Computed values

Na2ThP2 (P-3m1) was studied in HSEsol, where its volume per atom equals 24.0 Å3/atom.
MoTa<sub>3</sub>W<sub>2</sub> (Cmmm, orthorhombic) was studied in PET-MAD-S 1.6 (machine-learned potential), where its Voigt–Reuss–Hill shear modulus equals 61.01 GPa, its Hill Young's modulus E<sub>H</sub> equals 164.6 GPa, its ν<sub>VRH</sub> equals 0.349, its speed of sound (longitudinal, polycrystalline) equals 3.986 km/s, its v<sub>t</sub> (polycrystal) equals 1.921 km/s and its elastic-constant Debye temperature T<sub>D</sub> equals 250.8 K.
Within GFN1-xTB (tight binding), Ga4BPAs4 (Imm2) (remark: without LO-TO splitting) is found to have a highest Γ-point phonon frequency of 532 cm^-1.
Within GGA-PBEsol, ErNiSb (F-43m, cubic) (same cell size and shape as ErNiBi) is found to have a magnetic moment of 0.94 μ_B/atom.
Ag<sub>2</sub>AlBa<sub>4</sub>Zn (Pmm2, orthorhombic) (0% unlike-species pairs, Pmm2 ordering) was studied in r²SCAN, where its near-Fermi-level density of states (DOS, window half-width ≈ 0.4 eV) equals 0.800 states/eV per atom and its energy per atom referenced to the Pmm2-ordered phase with 50% unlike pairs equals -9.828 meV/atom.
Within r²SCAN, Ta2W5 (C2/m) is found to have an a-axis lattice constant of 9.624 Å, a cell length b of 4.528 Å, a lattice constant c of 5.312 Å, a ρ<sub>calc</sub> of 18.48 g cm⁻³, a mean nearest-neighbour (NN) spacing of 2.758 Å and a conventional unit cell angle β of 95.90 °.
Within r²SCAN, FeMgPdPt (Pmmm, orthorhombic) is found to have a calculated VBM–CBM gap of 0.00 eV.
Within r²SCAN, Bi6Se4S2Te3 (P-1) (remark: doubtful: it includes the strain energy of another functional's geometry) is found to have a ΔE<sub>f</sub> of -0.33 eV/atom.
Cu<sub>3</sub>MnTe<sub>4</sub> (P-43m, cubic) was studied in LDA, where its near-Fermi-level density of states (DOS, window half-width ≈ 0.2 eV) equals 0.393 states/eV per atom, its spin polarization ratio near the Fermi energy equals 70.75 %, its Voigt–Reuss–Hill shear modulus equals 16.84 GPa, its Hill Young's modulus E<sub>H</sub> equals 43.66 GPa, its largest local magnetic moment (spin contribution) equals 2.551 Bohr magnetons and its MAE per atom (> 0 for easy axis) equals 0.000 meV/atom.
C<sub>5</sub>H<sub>5</sub>N<sub>3</sub>O (P-1, triclinic) was studied in HSE06+D3, where its calculated lowest direct bandgap equals 3.929 eV.
MgO<sub>6</sub>WZn<sub>2</sub> (P2<sub>1</sub>/c, monoclinic) was studied in r²SCAN, where its ρ<sub>calc</sub> equals 6.991 g cm⁻³, its mean nearest-neighbour (NN) spacing equals 1.951 Å, its a-axis lattice constant equals 5.176 Å, its cell length b equals 5.224 Å, its lattice constant c equals 9.172 Å and its conventional unit cell angle β equals 123.6 °.
MgSeSnTe (P3m1, trigonal) was studied in rVV10, where its lowest zone-center optical phonon frequency (negative if imaginary) equals 18.31 cm^-1.
Within MACE-MPA-0 (machine-learned potential), Ta3Ni4 (I4/mmm) is found to have a C44 of 89.33 GPa, a ν<sub>VRH</sub> of 0.314, a speed of sound (longitudinal, polycrystalline) of 4.508 km/s, a v<sub>t</sub> (polycrystal) of 2.349 km/s and an elastic-constant Debye temperature T<sub>D</sub> of 324.6 K.
Ga<sub>4</sub>In<sub>3</sub>P<sub>3</sub>Sb<sub>4</sub> (R3m, rhombohedral) (under uniaxial strain of +1.5% in the [0001] direction) was studied in GGA-PBEsol, where its strain-induced change in total energy equals 1.822 meV/atom and its uniaxial stress (tension positive) equals 1.435 GPa.
Within r²SCAN, HfO<sub>6</sub>Pb<sub>2</sub>Sn (Fm-3m, cubic) is found to have a ΔE<sub>f</sub> of -2.15 eV/atom.
LaNiSn<sub>2</sub> (Cmcm, orthorhombic) ((001) biaxial strain, ε = +1.6%) was studied in r²SCAN, where its volume per atom equals 24.0 Å3/atom.